r²SCAN+rVV10 gives a freestanding anatase (I41/amd) TiO2 (001) slab with 6 cation layers ((2×2) surface cell of 57 Å², 6 HF adsorbed per side) (remark: not checked against measurements) a surface stress along the 7.55 Å cell edge (tensile positive) of 1.28 N/m and a surface stress perpendicular to the 7.55 Å cell edge (tensile positive) of -0.34 N/m.